First-principles data

harmonic transition-state theory on r²SCAN+rVV10//rev-vdW-DF2 gives CCHCHO* → CCHCO* + H* on Ru(0001) (remark: the same calculation in rev-vdW-DF2 missed its lab check on barriers) a log10 of the forward rate constant in s⁻¹ (200 °C) of 11.0, a log10 of the forward rate constant in s⁻¹ (300 °C) of 11.3, a log10 of the forward rate constant in s⁻¹ (400 °C) of 11.5 and a log10 of the backward rate constant in s⁻¹ (300 °C, per site at unit coverages) of 8.2.
harmonic transition-state theory on RPBE//rev-vdW-DF2 gives the reaction MoOCl2* → MoOCl* + Cl* on Si-terminated hexagonal MoSi2(10-11) a log10 of the forward rate constant in s⁻¹ (200 °C) of 4.2, a log10 of the forward rate constant in s⁻¹ (300 °C) of 5.7, a log10 of the forward rate constant in s⁻¹ (400 °C) of 6.8 and a log10 of the backward rate constant in s⁻¹ (300 °C, per site at unit coverages) of 7.3.
harmonic transition-state theory on RPBE//rev-vdW-DF2 predicts that the splitting of SiI₃OCH(CH₃)₂* into CH₃CH(CH₃)O* and SiI₃* on the C54-TiSi₂(111) surface with silicon as the outermost layer (remark: only an estimate, as no saddle converged; the reactant is unbound in this method, so this means little) has a log10 of the forward rate constant in s⁻¹ (200 °C) of 1.0, a log10 of the forward rate constant in s⁻¹ (300 °C) of 3.1 and a log10 of the forward rate constant in s⁻¹ (400 °C) of 4.5.
harmonic transition-state theory on r²SCAN+rVV10//rev-vdW-DF2 predicts that the reaction AlH(Me-amd)* → Al(Me-amd)* + H* on Rh(111) (Me-amd: N,N'-dimethylacetamidinate) (remark: the same calculation in rev-vdW-DF2 missed its lab check on barriers; the slab's lower magnetic state isn't used) has a log10 of the forward rate constant in s⁻¹ (200 °C) of 12.9, a log10 of the forward rate constant in s⁻¹ (300 °C) of 13.0, a log10 of the forward rate constant in s⁻¹ (400 °C) of 13.0 and a log10 of the backward rate constant in s⁻¹ (300 °C, per site at unit coverages) of 13.1.
harmonic transition-state theory on optB88-vdW//rev-vdW-DF2 predicts that the reaction W((CH3)3CN)2(N(CH3)2)2* → W((CH3)3CN)(N(CH3)2)2* + (CH3)3CN* on Si-terminated tetragonal WSi2(112) (remark: the same calculation in rev-vdW-DF2 missed its lab check on barriers) has a log10 of the forward rate constant in s⁻¹ (200 °C) of -7.2, a log10 of the forward rate constant in s⁻¹ (300 °C) of -3.9, a log10 of the forward rate constant in s⁻¹ (400 °C) of -1.5, a log10 of the backward rate constant in s⁻¹ (300 °C, per site at unit coverages) of -16.1 and a log10 of the reaction probability per collision from the gas (300 °C) of -2.7.
harmonic transition-state theory on rev-vdW-DF2 gives splitting of molecularly adsorbed B2 into 2 B adatoms on Al/Ir-terminated IrAl(110) (remark: this method missed its lab check on barriers) a log10 of the forward rate constant in s⁻¹ (200 °C) of 1.5, a log10 of the forward rate constant in s⁻¹ (300 °C) of 3.6, a log10 of the forward rate constant in s⁻¹ (400 °C) of 5.1 and a log10 of the backward rate constant in s⁻¹ (300 °C, per site at unit coverages) of -4.3.
harmonic transition-state theory on rev-vdW-DF2 gives the reaction HCl* + O* → OH* + Cl* on Mo(110) (remark: this method missed its lab check on barriers; no saddle, as the path falls straight to the products) a log10 of the forward rate constant in s⁻¹ (200 °C, per site at unit coverages) of 13.0, a log10 of the forward rate constant in s⁻¹ (300 °C, per site at unit coverages) of 12.9, a log10 of the forward rate constant in s⁻¹ (400 °C, per site at unit coverages) of 12.9 and a log10 of the backward rate constant in s⁻¹ (300 °C, per site at unit coverages) of 3.4.
harmonic transition-state theory on r²SCAN+rVV10//rev-vdW-DF2 predicts that CH₃CH(CH)NC(CH₃)NCH(CH)CH₃* → CH₃CH(C)NC(CH₃)NCH(CH)CH₃* + H* on Co(0001) (remark: the same calculation in rev-vdW-DF2 missed its lab check on barriers; its magnetic state may differ from rev-vdW-DF2's) has a log10 of the forward rate constant in s⁻¹ (200 °C) of 4.2, a log10 of the forward rate constant in s⁻¹ (300 °C) of 5.8, a log10 of the forward rate constant in s⁻¹ (400 °C) of 6.9 and a log10 of the backward rate constant in s⁻¹ (300 °C, per site at unit coverages) of 9.4.